Calculations on Sn_Mo–H_ad defect pair in a free-standing trigonal-prismatic (2H) MoS₂ monolayer with HSE06 (remark: not checked against measurements) yield a formation energy when neutral (from α-Sn, H2 gas and bcc Mo) of 5.63 eV.

Calculations on K adatom on a freestanding 1T-phase HfSe₂ monolayer with r2SCAN+rVV10 (remark: depends on the cell's size; not checked against measurements) yield a formation enthalpy of the neutral defect with respect to bcc K of -1.83 eV.

With rev-vdW-DF2, we obtain for interstitial Ru inside the layer in free-standing monolayer 2H-WS2 (remark: the same atoms are lower as another defect; not checked against measurements) an E_f (q = 0) vs. hcp Ru of 5.72 eV.

With r2SCAN+rVV10, we obtain for Mg_Mo point defect in suspended monolayer 2H-MoSe₂ (remark: not checked against measurements) a formation energy for charge state q = 0, with μ_Mg from hexagonal close-packed Mg and μ_Mo from body-centered cubic Mo of 2.87 eV.

With r2SCAN+rVV10, we obtain for Nb_Pd in free-standing monolayer penta-PdSe₂ (remark: not checked against measurements) a formation energy when neutral (from bcc Nb and fcc Pd) of 0.27 eV.

With rev-vdW-DF2, we obtain for Ni adatom (on Se face) on free-standing Janus 2H-WSSe monolayer (remark: not checked against measurements) a zero-charge defect formation energy, bulk fcc nickel reservoir of 2.19 eV.

With HSE06, we obtain for Sc_Hf in free-standing monolayer 1T-HfS₂ (remark: depends on the cell's size; not checked against measurements) a formation energy when neutral (from hcp Sc and hcp Hf) of 1.04 eV.

With rev-vdW-DF2, we obtain for the Y_Mo-V_Te defect pair in a free-standing 2H-MoTe₂ monolayer (remark: its spin or shape changed in this method; not checked against measurements) a formation energy when neutral (from hcp Y, bcc Mo and solid Te) of 1.24 eV.